Computed values

compound; space group; case; functional; r_min(As–Zn), charge state q = 0 [Å]; arsenic displacement from the lattice site in the 0 charge state [Å]; r_min(As–Zn), charge state q = -1 [Å]; arsenic displacement from the lattice site in the -1 charge state [Å]
inverse spinel Zn₂SnO₄; P4₁22, No. 91; As substituting for O (As_O), site 8d, coordination Zn ×3, Sn ×1, d_avg = 2.04 Å; r²SCAN; 2.29; 0.41; 2.26; 0.39